Simulation summary

Crystal	Space group	System	Functional	Remark	Surface energy [J/m2]
half-Heusler ZrRuSb	-	(110) slab, 19.9 Å film	r2SCAN meta-GGA	-	1.45
Nb2Ru	P-3m1	(10-10) surface, 3.9 Å film	MS1	doubtful: it includes the strain energy of another functional's geometry	2.71
MgPtNiAl	F-43m	(110) slab, 8.5 Å film	HSE06 hybrid DFT	doubtful: it includes the strain energy of another functional's geometry	1.28
Sc5PSe4	I4/m	(100) surface, 8.5 Å film	HSE06 hybrid DFT	doubtful: it includes the strain energy of another functional's geometry	0.89
Ta2RuPt	C2/m	(001) surface, 4.8 Å film	HSE06 hybrid DFT	doubtful: it includes the strain energy of another functional's geometry	2.28
LaPdMnGe2	I-4m2	(100) surface, 4.2 Å film	HSE06 hybrid DFT	doubtful: it includes the strain energy of another functional's geometry	1.39
CaCu2Al2	I4/mmm	(100) slab, 8.3 Å film	HSE06 hybrid DFT	doubtful: it includes the strain energy of another functional's geometry	1.05
MgLaZn	P-62m	(10-10) slab, 12.7 Å film	HSE06 hybrid DFT	doubtful: it includes the strain energy of another functional's geometry	1.03
BaWO4	P21/m	(001) surface, 14.6 Å film	r2SCAN meta-GGA	-	0.39
AuAg	Pmma	(001) slab, 5.0 Å film	EAM (force field)	-	0.90
ordered In0.75Ga0.25P0.75Sb0.25	Amm2	(010) slab, 8.4 Å film	HSE06 hybrid DFT	-	0.69
K2UO4 (potassium uranate)	I4/mmm	(001) slab, 6.6 Å film	PBEsol+SOC	doubtful: it includes the strain energy of another functional's geometry	0.21
Hf2Nb2CN2	Imm2	(100) slab, 6.6 Å film	HSE03	doubtful: it includes the strain energy of another functional's geometry	1.72
InGaAsSb	Cm	(010) surface, 8.6 Å film	DFT-LDA	doubtful: it includes the strain energy of another functional's geometry	0.56
MnTiF6 (manganese hexafluorotitanate)	Fm-3m	(001) slab, 4.0 Å film	HISS	doubtful: it includes the strain energy of another functional's geometry	0.36
Cd2OSe	I-42d	(110) surface, 7.9 Å film	HSE06 hybrid DFT	-	0.45
RhNiCuZn	F-43m	(110) slab, 10.2 Å film	r2SCAN+rVV10	doubtful: the cells may be in different spin or electronic states, so their differences needn't come from the stated change	2.20
Zr5Ru	P4/mmm	(110) slab, 9.2 Å film	PET-OMAD-S (machine-learned potential)	-	1.49
ZrNi5Al4	P4/mmm	(110) surface, 6.1 Å film	r2SCAN+rVV10	-	1.89
Rb2AgNbS4	Fddd	(100) slab, 7.3 Å film	r2SCAN meta-GGA	-	1.01
wurtzite magnesium sulfide	-	(11-20) slab, 18.1 Å film	r2SCAN+D4	doubtful: it includes the strain energy of another functional's geometry	0.73
Sr2Au2Al	Fdd2	(100) slab, 10.8 Å film	MS1	doubtful: it includes the strain energy of another functional's geometry	0.68
Mg5Cu	P-62m	(10-10) surface, 18.4 Å film	rVV10	doubtful: it includes the strain energy of another functional's geometry	0.88
FePt2	I4_1/amd	(001) slab, 23.0 Å film	HSE06 hybrid DFT	doubtful: it includes the strain energy of another functional's geometry	2.11